Task: estimate the r2SCAN+U result for Ca<sub>8</sub>Co<sub>3</sub>O<sub>28</sub>Si<sub>8</sub>Zn (P-4).
Answer: effective density of valence states at 300 K 8.2e+20 per cm³, distance to the next valence band of its spin 0.00 eV and distance to the valence top of the other spin 0.04 eV

Task: estimate the r2SCAN+rVV10 result for AsBiSn<sub>2</sub> (R-3m) (remark: metallic, and in good metals electrons carry most of the heat).
Answer: bulk over shear modulus 2.55, longitudinal sound speed 3.45 km/s, transverse sound speed 1.75 km/s, mean sound speed 1.96 km/s, Debye temperature 195 K and minimum lattice thermal conductivity 0.43 W/(m K)

Task: estimate the r²SCAN result for MgHfNiIr (F-43m).
Answer: bulk modulus 167 GPa

Task: estimate the r²SCAN result for Zr4AuZn (P4/mmm).
Answer: interband ε2 (0.5 eV) 57, interband ε2 (0.75 eV) 43, interband ε2 (1 eV) 33, interband ε2 (1.25 eV) 27, interband ε2 (1.5 eV) 33 and interband ε2 (2 eV) 23

Q: What does r²SCAN give for BaPd<sub>2</sub>Si<sub>2</sub> (Cmcm)?
A: The shear modulus is 29.8 GPa, the Young's modulus is 77.3 GPa, the Poisson ratio is 0.30, the density is 5.97 g/cm³, the hydrostatic bulk modulus is 58.6 GPa and the universal anisotropy index is 5.4.

Task: estimate the r2SCAN+U result for A-site-ordered perovskite CaCu<sub>3</sub>Fe<sub>4</sub>O<sub>12</sub> (Im-3).
Answer: electrons per atom (filled shells, Cu 3d) 9.1, band centre from the Fermi level (filled shells, Cu 3d) -4.27 eV, electrons per atom (filled shells, Fe 3d) 5.6, band centre from the Fermi level (filled shells, Fe 3d) -5.97 eV, electrons per atom (filled shells, O 2p) 5.1 and band centre from the Fermi level (filled shells, O 2p) -3.24 eV

Task: estimate the HSE result for C14H12BrClOS (P1).
Answer: computed least direct gap 4.52 eV and computed band gap with spin-orbit coupling 4.47 eV

Q: What does r²SCAN give for Ca<sub>7</sub>Mg<sub>5</sub>Sr (Imm2)?
A: The states at the Fermi level per eV per atom of its element (Sr 4d) is 0.96 and the states at the Fermi level per eV per atom of its element (Ca 3d) is 0.77.

Q: What does r2SCAN+SOC give for Br<sub>3</sub>InNaRb (P2<sub>1</sub>/m)?
A: The valence spin splitting is 0.00 meV, the valence spin splitting coefficient α is 0.00 eV Å, the conduction spin splitting is 0.00 meV and the conduction spin splitting coefficient α is 0.00 eV Å.

Q: What does r2SCAN+rVV10 give for AgGaSe<sub>4</sub>Si (I-4)?
A: The electrons per atom (filled shells, Se 4p) is 4.5 and the band centre from the valence band top (filled shells, Se 4p) is -2.73 eV.

Task: estimate the r²SCAN result for InO<sub>6</sub>TeZn<sub>2</sub> (C2/c).
Answer: quadrupole coupling size (In) 147 MHz, highest NQR line (In) 24.5 MHz, field gradient Vzz (Te) 2.74 ×10²¹ V/m² and field gradient's asymmetry (Te) 0.58

Task: estimate the r2SCAN+rVV10 result for Cl<sub>4</sub>F<sub>2</sub>OsTl<sub>2</sub> (C2/m).
Answer: field gradient Vzz (Tl) -4.62 ×10²¹ V/m², field gradient's asymmetry (Tl) 0.72, field gradient Vzz (Cl) 16.5 ×10²¹ V/m², field gradient's asymmetry (Cl) 0.16, quadrupole coupling size (Cl) 32.5 MHz and highest NQR line (Cl) 16.3 MHz

Q: What does r²SCAN give for CaGa<sub>4</sub>Ru (Pmma)?
A: The unscreened plasma energy of free electrons is 4.04 eV, the least unscreened plasma energy over polarisations is 2.58 eV, the lowest plasmon is 14.20 eV, the sunlight absorbed by an opaque piece is 46 %, the daylight through a 10 nm film is 21 % and the width of hyperbolic range is 0.00 eV.

Task: estimate the r²SCAN result for Ga<sub>2</sub>LaRhSi (Imm2).
Answer: elastic constant (C44) 47.9 GPa, elastic constant (C55) 33.6 GPa and elastic constant (C66) 43.8 GPa

Task: estimate the r²SCAN result for Zr4SnC2Sb (P-6m2) (remark: metallic, and in good metals electrons carry most of the heat).
Answer: electronic thermal conductivity by Wiedemann Franz at 300 K 25 W/(m K), bulk over shear modulus 2.09, longitudinal sound speed 5.61 km/s, transverse sound speed 3.03 km/s, mean sound speed 3.39 km/s, Debye temperature 384 K and minimum lattice thermal conductivity 0.94 W/(m K)

Q: What does r2SCAN+rVV10 give for Hg<sub>3</sub>S<sub>2</sub>Se (Cmc2<sub>1</sub>)?
A: The bulk over shear modulus is 4.54, the longitudinal sound speed is 3.12 km/s, the transverse sound speed is 1.29 km/s, the mean sound speed is 1.46 km/s, the Debye temperature is 145 K and the minimum lattice thermal conductivity is 0.36 W/(m K).

Q: What does r²SCAN give for B<sub>2</sub>Ga<sub>3</sub>Ru<sub>4</sub> (P4/mmm)?
A: The nearest neighbours (Ru–B) is 2.15 Å, the nearest neighbours (Ga–B) is 2.33 Å, the nearest neighbours (Ga–Ga) is 2.54 Å and the nearest neighbours (Ru–Ga) is 2.58 Å.

Q: What does r2SCAN+rVV10 shifted to the HSE06 gap give for N<sub>2</sub>PtS<sub>2</sub> (C2/m)?
A: The refractive index at long wavelengths is 2.64, the electronic permittivity is 6.96, the refractive index at 589 nm is 3.03, the birefringence at long wavelengths is 0.554, the birefringence at 589 nm is 0.831 and the Abbe number is 3.8.

Q: What does r2SCAN+rVV10 give for C<sub>14</sub>H<sub>14</sub>N<sub>2</sub>O (P-1)?
A: The computed least direct gap is 2.24 eV.

Task: estimate the r²SCAN result for Co3GeSi2 (P6/mmm).
Answer: mean Bader charge (Co) -0.39 e, mean Bader charge (Ge) 0.30 e and mean Bader charge (Si) 0.44 e

Q: What does r2SCAN+U+rVV10 give for Cl<sub>6</sub>NiNp (P-31m)?
A: The field gradient Vzz (Ni) is -0.22 ×10²¹ V/m², the field gradient's asymmetry (Ni) is 0.06, the quadrupole coupling size (Ni) is 0.864 MHz, the highest NQR line (Ni) is 0.432 MHz, the field gradient Vzz (Cl) is -8.50 ×10²¹ V/m² and the field gradient's asymmetry (Cl) is 0.73.

Q: What does r2SCAN shifted to the HSE06 gap give for BaO<sub>5</sub>SiTi (C2/c)?
A: The refractive index at 589 nm (nearly perpendicular to the bc plane) is 1.95, the refractive index at 589 nm (along b) is 2.01 and the refractive index at 589 nm (at 3° from c) is 2.18.

Task: estimate the GW (G₀W₀@r2SCAN) result for tetragonal potassium hydrogen fluoride.
Answer: computed band gap 12.25 eV

Task: estimate the r2SCAN+rVV10 result for C<sub>20</sub>H<sub>15</sub>NS (P2<sub>1</sub>).
Answer: hole mass (at 12° from [101]) 4.0 m_e, hole mass (along b) 12 m_e and hole mass (at 24° from a) 28 m_e